Simulation summary

a free-standing (001) film of 6 cation layers cut from polar orthorhombic (Pca21) Hf0.5Zr0.5O2, polar axis c, Hf and Zr in alternate planes, with 2 × (O added as a peroxide) on each face per 26 Å² cell, faces named by its polarization as cut by HSE06 on r2SCAN+rVV10 geometries (remark: not checked against measurements; the film left that phase as it relaxed, and what it became depends on the search) => vacuum level difference between the polar faces (positive minus negative) 0.02 eV